the gas-phase ion-pair formation e⁻ + SeCl(OtBu) → Se(OtBu)⁺ + Cl⁻ + e⁻ by ωB97M-V//ωB97X-D3(BJ) (remark: not checked against measurements) → thermochemical reaction threshold ΔE(0 K) 7.26 eV